Computed values

When LiAg₇ in Fm3̄m (+1.5% shear, axes [001] and [110]) is calculated with DFT-LDA, the elastic strain energy is 0.585 meV per atom and the shear stress τ is 0.887 GPa.
We ran MACE-MPA-0 (machine-learned potential) on SnGe2SiO8 in C2/m (+1% uniaxial strain along [001], other dimensions held) and found that its elastic strain energy is 0.900 meV per atom and its uniaxial normal stress (compression negative) is 2.877 GPa.
When GaSc₄Al₂N₇ in I4mm (under biaxial strain of +2.25% in the (110) plane, other dimensions fixed) is calculated with PET-MAD-S 1.6+D3(BJ) (machine-learned potential), the elastic strain energy is 15.76 meV per atom and the avg. in-plane stress (+ = tension) is 10.30 GPa.
When NiIn₄ in Ccce (+2% equibiaxial strain in (001)) is calculated with SevenNet-l3i5 (machine-learned potential) (remark: doubtful: the cell's symmetry or starting geometry may have kept it from a lower structure), the elastic strain energy is 10.32 meV per atom and the avg. in-plane stress (+ = tension) is 0.967 GPa.
When SrBiO₂I in Cmcm (ε_[100] = -0.5%, uniaxial) is calculated with PET-OMAD-S (machine-learned potential), the elastic strain energy is 0.140 meV per atom and the uniaxial normal stress (compression negative) is -0.413 GPa.
We ran PET-MAD-S 1.6 (machine-learned potential) on TiTaAl₆ in Cmmm (-1% equibiaxial strain in (001)) and found that its elastic strain energy is 2.769 meV per atom and its avg. in-plane stress (+ = tension) is -2.965 GPa.
When TiW3C2N2 in P3m1 (-0.8% uniaxial strain along [1-100]) is calculated with PET-OMAD-S (machine-learned potential), the elastic strain energy is 0.978 meV per atom and the uniaxial normal stress (compression negative) is -3.999 GPa.
When palladium diphosphide (PdP₂) in C2/c (+1.5% equibiaxial strain in (001)) is calculated with DFT-LDA, the elastic strain energy is 4.808 meV per atom and the avg. in-plane stress (+ = tension) is 3.132 GPa.
When SnSi2C3 in P3m1 (-1% biaxial strain in the (0001) plane) is calculated with PET-OMAD-S (machine-learned potential), the elastic strain energy is 3.198 meV per atom and the avg. in-plane stress (+ = tension) is -4.281 GPa.
We ran optB88-vdW on PdHg₂Zn in Pmm2 (+1.5% equibiaxial strain in (001)) (remark: doubtful) and found that its elastic strain energy is 1.896 meV per atom.
We ran GGA-PBE on ordered Ta₀.₅Nb₀.₅C in P6̄m2 (ε_[112̄0] = +2%, uniaxial) (remark: doubtful) and found that its elastic strain energy is -0.264 meV per atom.
We ran CHGNet 0.3.0 (machine-learned potential) on KLaZr₂O₆ in Pmma (under biaxial strain of +1.5% in the (001) plane, other dimensions fixed) and found that its elastic strain energy is 5.804 meV per atom and its avg. in-plane stress (+ = tension) is 4.196 GPa.
When a two-dimensional crystal of HfSnS₂Se₂ (uniaxial strain εxx = +1%, x ∥ shortest lattice vector) is calculated with GGA-PBE, the elastic strain energy is 0.752 meV per atom and the in-plane uniaxial stress (+ tensile, − compressive) is 0.634 N/m.
When W₂MoTaN₄ in P3m1 (-3.6% [11̄00] uniaxial strain, lateral dimensions fixed) is calculated with SevenNet-l3i5 (machine-learned potential), the elastic strain energy is 18.60 meV per atom and the uniaxial normal stress (compression negative) is -16.99 GPa.
We ran DFT-LDA on A15 V3As in Pm-3n (+1.5% biaxial strain in the (110) plane) and found that its elastic strain energy is 7.022 meV per atom and its avg. in-plane stress (+ = tension) is 5.950 GPa.
We ran PET-OMat-S (machine-learned potential) on β-copper(I) chloride (under biaxial strain of +2% in the (0001) plane, other dimensions fixed) and found that its elastic strain energy is 5.064 meV per atom and its avg. in-plane stress (+ = tension) is 2.029 GPa.
When ordered Mg₀.₅Zn₀.₅Se in P3m1 (+2.25% [0001] uniaxial strain, lateral dimensions fixed) is calculated with SevenNet-l3i5 (machine-learned potential), the elastic strain energy is 3.515 meV per atom and the uniaxial normal stress (compression negative) is 1.954 GPa.
When Hg₆S₂Se₃Te in P3m1 (-2% equibiaxial strain in (0001)) is calculated with PET-OMAD-S+D3(BJ) (machine-learned potential), the elastic strain energy is 5.000 meV per atom and the avg. in-plane stress (+ = tension) is -1.479 GPa.
When ordered Al₀.₅In₀.₅N in R3̄m (ε_[0001] = +0.75%, uniaxial) is calculated with SCAN, the elastic strain energy is 0.628 meV per atom and the uniaxial normal stress (compression negative) is 3.347 GPa.
We ran PET-OMat-S+D3(BJ) (machine-learned potential) on wurtzite AlN in P63mc (+3.6% uniaxial strain along [11-20]) and found that its elastic strain energy is 12.79 meV per atom and its uniaxial normal stress (compression negative) is 10.67 GPa.
We ran PBE+D3(BJ)-ATM on silicon carbide (SiC) in I4̄m2 (-1% equibiaxial strain in (001)) (remark: doubtful) and found that its elastic strain energy is 1.756 meV per atom.
We ran MACE-MPA-0 (machine-learned potential) on Hf₃Nb₅N₈ in Fmm2 (-3% equibiaxial strain in (001)) and found that its elastic strain energy is 39.71 meV per atom and its avg. in-plane stress (+ = tension) is -19.93 GPa.
We ran GFN1-xTB (tight binding) on Ti₄CN₃ in P4/mmm (ε_[001] = +1%, uniaxial) and found that its elastic strain energy is 1.010 meV per atom and its uniaxial normal stress (compression negative) is 2.934 GPa.
When cubic Ba₂BiTaO₆ in Fm3̄m (ε_[111] = +2%, uniaxial) is calculated with AM05, the elastic strain energy is 1.589 meV per atom and the uniaxial normal stress (compression negative) is 1.556 GPa.